Experiment gives CuI (F-43m) a band gap of 3.0 eV. When wurtzite CuI (P63mc) is calculated with HSE06, the calculated band gap is 2.71 eV.